Relaxed structures from a DFT study of gaseous InCl2(hfac); name: dichloro(hexafluoroacetylacetonato)indium

They can include metastable forms and fragments. An ion may have rearranged or come apart. Learned potentials proposed many of the starting structures.

The neutral form of InCl2(hfac) (5 C, 2 Cl, 6 F, 1 H, 1 In and 2 O atoms, singlet), relaxed in ωB97X-D3(BJ):
17
pbc="F F F"
In 1.459 1.352 -1.751
Cl 3.266 0.197 -2.543
Cl 0.811 3.472 -2.302
F -2.526 -2.025 -0.206
C -1.957 -1.406 -1.25
F -2.892 -0.667 -1.86
F -1.524 -2.34 -2.106
C -0.773 -0.503 -0.826
O -0.228 0.074 -1.808
C -0.438 -0.416 0.531
C 0.607 0.384 1.009
C 0.885 0.422 2.533
F 0.716 1.669 2.989
F 0.071 -0.391 3.22
F 2.148 0.048 2.769
O 1.395 1.121 0.354
H -1.02 -0.991 1.246

The cation of InCl2(hfac) (5 C, 2 Cl, 6 F, 1 H, 1 In and 2 O atoms, charge +1, doublet), relaxed in ωB97X-D3(BJ):
17
pbc="F F F"
In 1.829 1.186 -1.947
Cl 3.368 -0.39 -2.346
Cl 0.963 3.224 -2.283
F -1.887 -2.539 -0.712
C -2.03 -1.326 -1.255
F -3.078 -0.716 -0.692
F -2.198 -1.42 -2.557
C -0.756 -0.498 -0.919
O -0.067 -0.063 -1.833
C -0.476 -0.304 0.505
C 0.681 0.439 1.004
C 0.812 0.535 2.552
F -0.309 1.084 3.029
F 0.93 -0.707 3.033
F 1.858 1.26 2.89
O 1.528 0.972 0.298
H -1.169 -0.737 1.234

The anion of InCl2(hfac) (5 C, 2 Cl, 6 F, 1 H, 1 In and 2 O atoms, charge -1, doublet), relaxed in ωB97X-D3(BJ):
17
pbc="F F F"
In -0.146 2.089 1.396
Cl -2.044 3.432 1.656
Cl 1.674 2.917 2.613
F 1.973 1.1 -2.722
C 0.742 0.559 -2.532
F -0.103 1.29 -3.304
F 0.781 -0.681 -3.076
C 0.335 0.56 -1.08
O 0.312 1.792 -0.576
C 0.041 -0.642 -0.431
C -0.347 -0.811 0.901
C -0.629 -2.191 1.441
F -1.902 -2.316 1.9
F 0.171 -2.507 2.492
F -0.457 -3.17 0.521
O -0.521 0.125 1.831
H 0.123 -1.548 -1.029

The neutral form of InCl(hfac) (5 C, 1 Cl, 6 F, 1 H, 1 In and 2 O atoms, doublet), relaxed in ωB97X-D3(BJ):
16
pbc="F F F"
In -2.325 1.768 0.485
Cl -4.167 0.341 0.652
F -0.663 -0.737 -3.28
C 0.307 -0.091 -2.62
F 0.614 1.024 -3.298
F 1.394 -0.876 -2.601
C -0.184 0.279 -1.198
O -1.2 1.025 -1.214
C 0.517 -0.222 -0.095
C 0.169 0.076 1.229
C 1.039 -0.503 2.372
F 1.638 0.501 3.029
F 1.991 -1.334 1.923
F 0.271 -1.177 3.236
O -0.779 0.79 1.651
H 1.377 -0.862 -0.273

The cation of InCl(hfac) (5 C, 1 Cl, 6 F, 1 H, 1 In and 2 O atoms, charge +1, singlet), relaxed in ωB97X-D3(BJ):
16
pbc="F F F"
In -2.657 0.225 0.423
Cl -4.832 0.431 0.775
F 1.019 0.023 3.308
C 1.112 -0.831 2.289
F 0.743 -2.047 2.69
F 2.37 -0.87 1.858
C 0.149 -0.367 1.163
O -1.073 -0.327 1.558
C 0.645 -0.051 -0.102
C -0.159 0.369 -1.162
C 0.473 0.692 -2.542
F -0.04 -0.141 -3.448
F 1.795 0.55 -2.51
F 0.17 1.948 -2.868
O -1.433 0.533 -1.162
H 1.717 -0.138 -0.271

The anion of InCl(hfac) (5 C, 1 Cl, 6 F, 1 H, 1 In and 2 O atoms, charge -1, singlet), relaxed in ωB97X-D3(BJ):
16
pbc="F F F"
In -2.686 1.897 0.549
Cl -3.407 -0.513 0.43
F -0.798 -0.385 -3.361
C 0.257 -0.07 -2.593
F 0.934 0.916 -3.225
F 1.07 -1.149 -2.573
C -0.198 0.409 -1.185
O -1.03 1.331 -1.225
C 0.405 -0.21 -0.074
C 0.154 0.202 1.249
C 0.996 -0.473 2.368
F 1.902 0.405 2.859
F 1.689 -1.558 1.958
F 0.223 -0.863 3.394
O -0.621 1.076 1.673
H 1.111 -1.018 -0.244
